Computed values

vdW-DF2 predicts that the (010) surface plane of VIr₅ intermetallic (space group #65) (d_slab = 11.4 Å) has an electron work function of 4.62 eV. DFT-r2SCAN gives the (110) surface of Ta4NbW5 (space group P4/mmm) (9.1 Å film) a surface energy γ of 3.03 J/m2.